Computed values

compound & space group & case & method & remark & result \\
\hline
HfZrO4 & Pc & Al on Hf's site, polar orthorhombic phase, Hf and Zr in alternate (001) planes, charge 0, spin 1/2, about C1 symmetry, nucleus: Zr with 7 O at 2.01 to 2.40 Å, 2.4 Å from the atom with the most spin & r²SCAN on HSE06 geometries & a lower, rearranged state exists & ⁹¹Zr nuclear quadrupole coupling constant (NQCC) -48.9 MHz; integrated spin magnetization in the atom's Voronoi volume -0.007 electrons \\
amorphous HfO₂ with 6.7 OH/nm² & - & H2 adsorbed on a full inhibitor layer of ethanol (bound by EtOH + OH* → C2H5O* + H2O; 5.9 per nm²), 1.19 nm² surface unit cell, gas-phase pressure of 10 Pa & transition-state theory on HSE06-D3(BJ)//r²SCAN+rVV10 & r2SCAN+rVV10 missed its lab check on layers' densities and losses; one patch of a glass that a learned potential made; the reference surface relaxed to a lower form & log10 of the fractional coverage of physisorbed or chemisorbed intact molecules in equilibrium with the gas at 250 °C, not counting reactions -8.5 \\
clean Ru(0001) & - & surface Ru atom (bonded to 9 Ru, and to O and C of the adsorbate; level with the adsorbate-free surface's top heavy atom; one of 2 alike) beside intact adsorbed CoCp(CO)2, surface concentration Γ = 0.99 nm⁻² & r²SCAN on r²SCAN+rVV10 geometries & at best metastable, as a reacted form is lower & Ru Bader charge (ground state) 0.19 e; Bader charge on Ru in the core-hole state, including the charge of the hole -0.12 e \\
the reaction SiN* → N* + Si* on Si-terminated NbSi2(10-12) & - & - & harmonic transition-state theory on r²SCAN+rVV10//rev-vdW-DF2 & the same calculation in rev-vdW-DF2 missed its lab check on barriers; the surface itself rearranges & log10 of the reverse rate constant in s⁻¹ at 300 °C, per site at unit coverages 7.1 \\
the reaction CH3OH* + F* → CH3O* + HF* on Mo(110) precovered with 10.7 F per nm² & - & 1.12 nm² cell & RPBE//rev-vdW-DF2 & not checked against measurements; the layer rearranges into a lower form than its reference; the layer rearranges into a higher form than its reference, and a lower one may exist; an adsorbed state may be short-lived; the layer has a lower arrangement that the search missed & reaction energy with each species adsorbed separately -0.21 eV \\
dissociation of adsorbed SiH₂F into adsorbed SiHF and H on Mo/Si-terminated tetragonal MoSi₂(110) & - & - & rev-vdW-DF2 & not checked against measurements & reaction energy with each species adsorbed separately -0.07 eV \\
amorphous SiO₂ with 4.1 OH/nm² & - & reaction O-[C6H15Si]* + Hf(NMe2)4 → O-Hf(NMe2)3* + [C6H15Si]NMe2 (Hf(NMe2)4 = tetrakis(dimethylamido)hafnium) at a full inhibitor layer of butyl(dimethylamino)dimethylsilane (bound by SiMe2(nBu)(NMe2) + H* → SiC6H15* + C2H7N; 2.1 per nm²), 1.45 nm² surface unit cell, gas-phase pressure of 10 Pa & transition-state theory on rev-vdW-DF2//r²SCAN+rVV10 & not checked against measurements; from a constrained structure, not a true saddle; one patch of a glass that a learned potential made; the slab has a lower form; the true top may be higher; with estimated vibrations & log10(k/s⁻¹) from the adsorbed state at 250 °C -9.5 \\
2H-Se₂W & - & bromine replacing selenium & HSE & not converged with the cell's size; this method missed its lab check on levels & luminescence band width at 300 K for capture of a hole by the defect with charge 0 0.22 eV \\
Pt(MeCp)(CH3) adsorbed on Pt(111) & - & - & rev-vdW-DF2 & this method missed its lab check & reaction energy of formation from solid platinum, gaseous CH₄ and gaseous H₂ 5.59 eV \\
Ni replacing Al at an asymmetric grain boundary of CsCl-type NiAl (Σ = 75, boundary planes (3 4̄ 0) and (2 1̄1 10), misorientation angle 52.2°) & - & 3.25 antisite defects per nm², lowest-energy structure found & PBEsol + Landauer transport & the same calculation in r2SCAN missed its lab check on pure metals' clean boundaries; includes any change in the boundary's own structure; may depend on the cell's size; may not be converged & ΔγGB (specific resistance change from the clean GB) 0.028 fΩ m² \\
borophosphosilicate glass with three B and two P to 14 Si (modelled as Si28B6P4O75) & - & reaction B-O + HCl → B-Cl + H-O of one molecule with one B-O bond, at one 1.35 Å bond picked for a low product, with the attacked B bonded to 3 O, and the leaving O to 1 B and 1 Si at an angle of 134° to the bond & r²SCAN+rVV10 & not checked against measurements; the glass is a bond-switching model & pre-reactive complex energy relative to the separated reactants (free molecule and empty glass) -0.06 eV \\
intermetallic Au₂TiAl & Fm3̄m & r2SCAN-optimized geometry & PBEsol + Boltzmann transport with a constant mean free path & not checked against measurements; the lattice has imaginary phonons at 295 K in one or more functionals & orbital magnetoresistance with the field perpendicular to the current (three-axis average, field × mean free path = 100 T nm) 0.44 %; orbital magnetoresistance with the field perpendicular to the current (three-axis average, field × mean free path = 1000 T nm) 9.1 %; orbital Δρ∥/ρ0 averaged over three axes at Bℓ = 100 T·nm 0.34 %; orbital Δρ∥/ρ0 averaged over three axes at Bℓ = 1000 T·nm 6.3 % \\
melt-quenched amorphous InGaZnO₄ (quench rate 270 K/ps) & - & Ga atom (bonded to 4 O; 2.80 Å from the defect) at interstitial H (charge -1; as a hydroxyl; nearest metals Ga at 2.5 Å, Ga at 2.6 Å, Zn at 2.6 Å, Ga at 2.8 Å and Zn at 2.9 Å) & r²SCAN & such values missed their lab check; a learned potential made the glass; it may ionize in a larger cell; metals trap two of the electrons, and in HSE06 such forms are almost never as stable as charge +1 & quadrupole interaction constant C_Q of the ⁷¹Ga nucleus -18.0 MHz; asymmetry parameter η of the electric field gradient tensor 0.68 \\
gaseous Ni(OMe)2 & - & name: dimethoxonickel & binary-encounter-Bethe (BEB) theory on Hartree-Fock orbitals with an ωB97M-V threshold & not checked against measurements; its ionization threshold is unsure; Hartree-Fock's electronic state may differ from DFT's & total electron ionization cross section at 10 eV 0.0253 Å²; total electron ionization cross section at 12 eV 0.237 Å²; total electron ionization cross section at 15 eV 1.10 Å²; total electron ionization cross section at 20 eV 3.10 Å²; total electron ionization cross section at 30 eV 6.55 Å²; total electron ionization cross section at 50 eV 9.89 Å² \\
Si & Fd-3m & interstitial Cl at the Lomer edge dislocation, Burgers vector 1/2⟨110⟩, line along ⟨110⟩, glide plane (001), core structure: 5/7 ring, one defect per 15.4 Å of line & HSE06 on r²SCAN geometries & the same calculation in r2SCAN missed its lab check; the crystal between the cell's cores is strongly sheared & binding energy to the dislocation in charge state +1 (positive = attractive) 2.59 eV \\
erbium-doped Hf₀.₅Zr₀.₅O₂ in the polar Pca2_1 phase, Er on 6.25% of cation sites with compensating V_O on 1.56% of O sites & - & single-domain (111) epitaxial film at 0% in-plane biaxial strain, single Hf₁₅Zr₁₅Er₂O₆₃ SQS, 1 ∥ long axis, 3 ∥ polarization defined relative to the fluorite phase & LDA & not checked against measurements & effective piezoelectric coefficient d33,f of a clamped film along the film normal -1.47 pm/V \\
product complex of the gas-phase reaction Al(CH3CH(CH3)O)(CH3)2 + Si(OCH3)(OSiH3)3 → Al(CH3O)(CH3)2 + Si(OSiH3)3(OCH(CH3)2) & - & singlet; second reactant: a molecular model of a methoxy group; surface modeled: silica & ωB97X-D3(BJ) & - & Al-O internuclear distance for the bond broken in going from reactants to products 1.93 Å; Al–O Mayer BO (bond cleaved in the reaction) 0.48; Si-O internuclear distance for the bond broken in going from reactants to products 2.87 Å; Si–O Mayer BO (bond cleaved in the reaction) 0.00; separation of the aluminum and oxygen atoms between which the reaction forms a bond 1.77 Å; Mayer bond order of the Al–O bond formed in the reaction 0.79 \\
the gas-phase dissociative ionization e⁻ + BaMe2 → BaMe + CH3⁺ + 2 e⁻ & - & - & B2GP-PLYP-D3(BJ)//ωB97X-D3(BJ) & not checked against measurements & thermochemical threshold at 0 K 11.69 eV \\
amorphous In-Ga-Zn-O (In:Ga:Zn = 1:3:6) & - & O atom (neighbours Ga at 1.86 Å (which has 3 O), Zn at 2.02 Å (4 O), Zn at 2.10 Å (4 O), Zn at 2.16 Å (5 O); 3.2 Å from the defect) at an O vacancy (charge +1; the missing O was bonded to 1 Ga and 2 Zn; nearest metals Zn at 1.6 Å, Ga at 1.8 Å, Zn at 2.4 Å, Zn at 2.6 Å and Ga at 2.8 Å) & HSE06 on r²SCAN geometries & not checked against measurements; a learned potential made the glass; this form is never the stable one in HSE06 & one-third of the trace of the ¹⁷O hyperfine tensor -28.0 MHz; smallest-magnitude principal component of the oxygen-17 hyperfine interaction -16.2 MHz; intermediate-magnitude principal component of the oxygen-17 hyperfine interaction -16.6 MHz; ¹⁷O hyperfine principal value (largest in magnitude) -51.0 MHz \\
amorphous In-Ga-Zn-O (In:Ga:Zn = 1:3:2) & - & O atom (bonded to 1 Ga and 2 Zn; 3.27 Å from the defect) at an O vacancy holding one H (charge -1; as H on metal; the missing O was bonded to 1 In, 1 Ga and 1 Zn; nearest metals Zn at 1.5 Å, Ga at 1.6 Å, In at 2.4 Å, Ga at 3.1 Å and Zn at 3.3 Å) & r²SCAN & such values missed their lab check; a learned potential made the glass; the structure isn't a minimum in HSE06; metals trap two of the electrons, and in HSE06 such forms are almost never as stable as charge +1; the sign means little, as η is near 1 & ¹⁷O NMR quadrupolar coupling parameter C_Q -3.52 MHz; asymmetry parameter η of the electric field gradient tensor 1 \\
hydrogen-terminated germanium (100)-(2×1) with one hydrogen atom at each end of every dimer & - & band of the bend of GeH bonded to three Ge (2 modes per cell) at the reacting site before the step Ge-H* + SiMe3(NMe2) → Ge-NMe2* + SiHMe3, cell area 1.3 nm² & GGA-PBEsol & - & intensity-weighted band center in the harmonic approximation 527 cm-1 \\
B-O bond cleavage in B(OH)F-OSi(OH)₃ (a borosilicate glass cluster model) by F⁻ in aqueous solution & - & 3 additional explicit water molecules, 1 M etchant, associative mechanism & PBE0-D3(BJ)/SMD//B3LYP-D4 & this method missed its lab check; rough, as its top isn't a saddle & ΔG‡ at 25 °C (maximum rise in G from the reactants or any prior minimum) 92.3 kJ mol⁻¹; log10 k (Eyring, per bond, k in s⁻¹, 25 °C, 1 M etchant) -3.4 \\
wet-etch step in which aqueous OH⁻ breaks the Si-Sn bond of the SiGeSn cluster model SiH₃-SnH₃ & - & 3 additional explicit water molecules, 1 M etchant, associative mechanism & LC-ωPBE-D3(BJ)/SMD//B3LYP-D4 & this method missed its lab check & ΔG‡ at 25 °C (maximum rise in G from the reactants or any prior minimum) 58.7 kJ mol⁻¹; log10 k (Eyring, per bond, k in s⁻¹, 25 °C, 1 M etchant) 2.5 \\
yttrium and vanadium co-doped tetragonal-phase ZrO₂ (P42/nmc), at 3.12% and 3.12% of cation sites, respectively & - & cell and ions relaxed to zero stress, single Zr₃₀YVO₆₄ SQS cell & r²SCAN+rVV10 & - & calculated density 6.012 g/cm3; effective polar-mode frequency 230 cm-1 \\
atomic phosphorus adsorbed as a layer on Si-terminated Mo₅Si₃(110) & - & surface cell area 1.01 nm² & optB88-vdW//rev-vdW-DF2 & not checked against measurements; lies above a mixture of thinner and denser layers in rev-vdW-DF2 & mean reaction energy per adsorbate for forming the adlayer from PH₃(g) and H₂(g), at 9.9 nm⁻² -0.62 eV \\
amorphous In-Ga-Zn-O (In:Ga:Zn = 10:1:1) & - & O atom (neighbours Ga at 1.88 Å (which has 4 O), In at 2.09 Å (5 O), In at 2.18 Å (5 O), In at 2.58 Å (6 O); 2.48 Å from the defect) at an O vacancy (charge +2; the missing O was bonded to 3 In; nearest metals In at 2.3 Å, In at 2.3 Å, In at 2.5 Å, In at 3.1 Å and In at 3.2 Å) & LAK ΔSCF on r²SCAN geometries & not checked against measurements; a learned potential made the glass; without the cell's charged background, about 0.2 eV higher per unit of positive charge & O 1s BE shift vs. mean O BE of the defect-free film 0.69 eV \\
polar orthorhombic (Pca21) ZrO₂ with Zn on 3.12% of the cation sites and Mo on 3.12% of the cation sites & - & cell and ions relaxed to zero stress, single Zr₃₀ZnMoO₆₄ SQS cell & GGA-PBEsol & not checked against measurements & a-axis lattice parameter 5.254 Å; unit-cell edge b 5.042 Å; unit-cell parameter c 5.066 Å \\
Ni2Si & Pnma & interstitial Ni & RPBE & not checked against measurements & effective defect formation energy in the stoichiometric compound at 300 °C 3.00 eV \\
gaseous acnac & - & name: the neutral radical of the 4-methylamino-3-penten-2-onato ligand & CCSD(T)//ωB97X-D3(BJ) & not checked against measurements & first vertical ionization energy 8.65 eV; adiabatic IE with rearrangement upon ionization 6.09 eV; electron affinity (vertical) 1.88 eV; VDE (anion) 2.60 eV \\
tetragonal (P42/nmc) ZrO2 with La on 12.5% of the cation sites and compensating vacancies on 3.12% of the O sites, with the dopants filling adjacent cation planes in turn, normal to the polar phase's b axis & - & stress-free, Zr28La4O62 cell & LDA & not checked against measurements; the tetragonal cell is distorted, and is tetragonal only on average & calculated energy gap (counting any defect levels) 3.70 eV \\
peroxo species hosting self-trapped holes (charge state +2) in amorphous In-Ga-Zn-O (cation composition 2:1:3) & - & located within a few Å of an O atom contributing to the VBM, whose bonds were originally 1.93 Å to Zn and 2.04 and 2.07 Å to In & HISS & a learned potential made the glass; not checked against measurements, and a related check on crystals missed; a single hole may be bound too weakly; one site in one model & U_eff -0.49 eV \\
amorphous TiO2 with 4.1 OH per nm² & - & reaction butanal → C4H7O* + H* (as an enolate), 1.46 nm² cell, gas at 10 Pa & transition-state theory on rev-vdW-DF2//r²SCAN+rVV10 & this method missed its lab check on sticking probabilities; a by-product's leaving isn't counted; one patch of a glass that a learned potential made; the product can fall back, so it assumes a further step that takes 1 s; with estimated vibrations & base-10 logarithm of the per-site net rate in s⁻¹ at 150 °C, assuming no competing reactions -10.1; base-10 logarithm of the per-site net rate in s⁻¹ at 250 °C, assuming no competing reactions -10.9; base-10 logarithm of the per-site net rate in s⁻¹ at 350 °C, assuming no competing reactions -11.4; base-10 logarithm of the per-site net rate in s⁻¹ at 450 °C, assuming no competing reactions -11.8 \\